Computed values

crystal; symmetry; system; theory; E_vac − E_F [eV]
BaNiGa; Pnma; (001) surface, no spin; r²SCAN; 2.16
Zr2RePd; Fm-3m; (110) surface; r2SCAN+rVV10; 4.22
SmRh; Pm-3m; (211) surface; PBE; 3.00
ScGa2; Imma; (101) surface; PBE; 3.36
Pb3 Th1(1 1 0); Pm-3m; -; PBE; 3.50
Os2AlB2; I4/mmm; (105) surface; PBE; 4.79
Ga1 Mg2(1 0 1); I4/mcm; -; r²SCAN; 3.79
P2 Th1(1 1 -1); P21/m; -; r2SCAN+rVV10; 3.83
Au1 Pt1 Ti1(1 1 1); P4/nmm; -; r²SCAN; 4.28
Ni1 Sb1 Th1(1 0 0); F-43m; non-spin-polarized; r²SCAN; 3.61
Ho5 Ir3(10-12); P63/mcm; -; r²SCAN; 3.16
Ca1 Ge2 La1 Rh2(0 0 1); Pmma; -; r²SCAN; 2.27
Pd6 Sr2 Tl1(1 1 1); C2/m; -; r²SCAN; 3.08
Bi2 Cs1 Mg1 Pt5(0 0 1); P4/mmm; -; r2SCAN+rVV10; 1.77
Hf1 Mo1 S1(0 0 1); P4/nmm; -; r2SCAN+rVV10; 3.65
strontium pernitride(1 1 0); I4/mmm; -; r2SCAN+rVV10; 1.89
Lu1 Sb1 Zr1(0 0 1); P4/nmm; -; PBE; 2.60
Cs1 Os2 P2(0 0 1); I4/mmm; -; PBE; 1.16
rock-salt nickel monohydride(2 1 0); -; non-spin-polarized; r²SCAN; 4.49
ReIr; Pmma; (101) surface; r²SCAN; 4.80
Ba2 In1 Pd2(0 0 1); Immm; -; r²SCAN; 1.85
Be1 Ir2(0 0 1); I4/mmm; -; PBE; 4.72
ZrHg; P4/mmm; (110) surface; PBE; 3.92
PdPtCu; P-3m1; (01-12) surface; r²SCAN; 5.26
Pb3 Pt2(01-12); P-3m1; -; r2SCAN+rVV10; 3.99
cubic lanthanum dihydride(3 3 1); -; -; r2SCAN+rVV10; 1.96
Cr1 Si1 Ta1(1 0 1); Pnma; -; r²SCAN; 4.18
La3 N6 Ta2(1 0 3); I4/mmm; -; r²SCAN; 2.86
NiAs-type niobium(II) sulfide(10-12); P63/mmc; -; PBE; 3.75
Al1 Ge1 La2(0 0 1); I-4m2; -; PBE; 2.22
Ba2 Pt1(1 1 1); Fm-3m; -; r2SCAN+rVV10; 2.43
Si5 Te1 Th3(0 1 0); Ama2; -; r2SCAN+rVV10; 5.02